PBEsol run on In₃TlAl₂Sb₆ (space group #25) finished: calculated band gap = 0.00 eV
PBEsol run on Ga6AlN3As4 (space group R3m) finished: cell volume per atom = 15.8 Å³/atom